Computed values

Q: What does r2SCAN+rVV10 give for the reaction [C4H9S]* + MoCl5 → Cl* + [C4H9S]MoCl4 at a full inhibitor layer of butanethiol (bound by BuSH → C4H9S* + ½ H2; 5.9 per nm²), less one molecule per cell, on Cu(100) (clean surface) (1.01 nm² cell) (remark: the reference layer relaxed to a lower form)?
A: The net Bader charge of the reacting Cu atom at the TS is 0.17 e, the net Bader charge of the reacting S atom at the TS is -0.48 e, the net Bader charge of the reacting Mo atom at the TS is 1.62 e and the net Bader charge of the reacting Cl atom at the TS is -0.60 e.